DFT results

At the B2GP-PLYP-D3(BJ)//ωB97X-D3(BJ) level, the gas-phase dissociative electron attachment e⁻ + AlMe2(CH2SiMe3) → AlMe(CH2SiMe3)⁻ + CH3 (remark: not checked against measurements) shows a thermochemical threshold energy at 0 K of 2.50 eV.